Simulation summary

Within r2SCAN+U, PuRb₄F₁₀ (C2/m, no. 12) is found to have a NN F–F separation of 2.00 Å, a closest Pu–F contact distance of 2.17 Å and a closest Rb–F contact distance of 2.73 Å.

Within r2SCAN+U shifted to the HSE06 gap, CeVO3 (P21/c) is found to have a calculated absorption edge offset above E_g of 0.07 eV, a direct optical absorption onset E_onset at 10 μm⁻¹ of 3.45 eV, a direct-transition absorption coefficient α(589 nm) of 0.00 per μm and an ideal solar cell efficiency for a 0.5 μm thick absorber with direct absorption only of 5.2 %.

Within r2SCAN, InYGe₂ (P4/mmm, no. 123) is found to have a reflectance at 450 nm of 64 %, a reflectance at 550 nm of 67 %, a reflectance at 633 nm of 74 % and a reflectance at 650 nm of 75 %.

MoTa₃Ca₃N₈ (R3̄m, no. 166) was studied in r2SCAN, where its intraband plasma frequency equals 1.97 eV, its Fermi velocity v_F (rms) equals 2.84 ×10⁵ m/s, its resistivity–mean free path product (ρλ) equals 39.4 ×10⁻¹⁶ Ω m², its lowest plasma frequency ω_p equals 1.56 eV, its maximum Drude plasma frequency equals 2.15 eV and its ρλ product along the best axis equals 33.0 ×10⁻¹⁶ Ω m².

Within r2SCAN, Ir₂Zr₂Ge (C2/c, no. 15) is found to have a n(Ge 4p) per atom summed over filled states of 3.0 and an occupied Ge 4p band centre relative to E_F of -3.92 eV.

YCa₂SrS₄ (P2/m, no. 10) was studied in r2SCAN (remark: metallic, and in good metals electrons carry most of the heat), where its Pugh ratio (K/G) equals 1.48, its longitudinal elastic wave velocity (v_l) equals 6.11 km/s, its transverse elastic wave velocity v_t equals 3.64 km/s, its Debye-averaged speed of sound equals 4.03 km/s, its Debye temperature T_D equals 419 K and its glass limit of κ_lat equals 0.91 W m⁻¹ K⁻¹.

Within r2SCAN+U, K2ZnCoF6 (P4/mmm) is found to have an E(VB) − E(VB−1) in the spin channel of the valence-band maximum of 0.00 eV.

GaFe₃ (I4/mmm, no. 139) was studied in r2SCAN, where its width of the energy range where the principal components of Re ε differ in sign equals 0.00 eV and its mean ε2 over 800–2500 nm (interband only, no Drude term) equals 21.

Within r2SCAN, InFe₆La₁₂ (Im3̄, no. 204) is found to have a La 5d projected DOS at the Fermi level (states/eV per La atom) of 0.87, a La 4f projected DOS at the Fermi level (states/eV per La atom) of 0.094, a Fe 3d projected DOS at the Fermi level (states/eV per Fe atom) of 0.66, an In 5s projected DOS at the Fermi level (states/eV per In atom) of 0.039 and an In 5p projected DOS at the Fermi level (states/eV per In atom) of 0.38.

Within r2SCAN, LaYIn2 (P4/mmm) is found to have a n(In 5s) per atom summed over filled states of 1.2, an occupied In 5s band centre relative to E_F of -5.60 eV, a n(In 5p) per atom summed over filled states of 2.1 and an occupied In 5p band centre relative to E_F of -1.81 eV.

NiBr₃ (R3̄, no. 148) was studied in r2SCAN+U+rVV10, where its Ni 3d projected DOS at the Fermi level (states/eV per Ni atom) equals 0.37 and its Br 4p projected DOS at the Fermi level (states/eV per Br atom) equals 1.11.

Within r2SCAN, Fe₄Ti₅Hf (P4/mmm, no. 123) is found to have a mean Bader charge on hafnium atoms of -0.33 e, a mean Bader charge on titanium atoms of 1.17 e and a mean Bader charge on iron atoms of -1.37 e.

Within r2SCAN, ZnPd₆Zr (P4/mmm, no. 123) is found to have a (ρλ)_max (worst transport axis) of 17.5 ×10⁻¹⁶ Ω m².

In₃SbS₆ (P2₁/m, no. 11) was studied in r2SCAN+rVV10, where its electric field gradient V_zz at Sb equals -15.3 ×10²¹ V/m², its asymmetry parameter of the electric field gradient at Sb equals 0.04, its modulus of the antimony nuclear quadrupole coupling e²Qq/h equals 201 MHz and its highest zero-field quadrupole resonance frequency of the Sb nuclei equals 60.3 MHz.

BaAgScTe3 (Cmcm) was studied in r2SCAN, where its bandgap (r2SCAN, SOC not included) equals 0.66 eV.

CrLi₅Br₂Cl₆ (Cmmm, no. 65) was studied in r2SCAN+U shifted to the HSE06 gap, where its direct optical absorption onset E_onset at 1 μm⁻¹ equals 3.87 eV, its calculated absorption edge offset above E_g equals 0.30 eV, its direct optical absorption onset E_onset at 10 μm⁻¹ equals 4.05 eV, its direct-transition absorption coefficient α(589 nm) equals 0.00 per μm and its ideal solar cell efficiency for a 0.5 μm thick absorber with direct absorption only equals 0.2 %.